Computed values

formula, system, method, remark, "solute binding energy relative to a substitutional site in bulk Al3Sc, negative if bound [eV]"
"Si on a grain-boundary Sc site in L12 Al3Sc (Σ11 symmetric tilt, plane (113), axis [1-10])", "one solute per 1.11 nm² of GB, occupying the Sc site that is most compressed", r2SCAN, not checked against measurements, -0.13